Simulation summary

Within r2SCAN+U, Na2Ni(SeO4)2·2H2O in P-1 is found to have a single-crystal elastic constant C44 of 25.7 GPa, a single-crystal elastic constant C55 of 26.0 GPa, a single-crystal elastic constant C66 of 23.1 GPa, a single-crystal elastic constant C14 of 5.3 GPa, a single-crystal elastic constant C15 of -0.8 GPa and a single-crystal elastic constant C16 of -13.7 GPa.